Computed values

ScInAl2N4 (scandium indium aluminum nitride) (space group P3m1), at 1.5 gigapascals by DFT (PBEsol) => volume per atom 12 A^3/atom
SrSe2 (strontium selenide) (space group I4/mcm) by HSE06@PBE => calculated electronic band gap 1.4 eV
MgZnSe2 (space group P3m1), +1% uniaxial strain along [1-100], other dimensions held by DFT (PBE) (remark: without LO-TO splitting) => highest Γ-point phonon frequency 278 cm-1
cubic aluminium antimonide by GW (G0W0 from PBE) => calculated electronic band gap 1.8 eV [observed: band gap = 1.6 eV (sphalerite, 298 K)]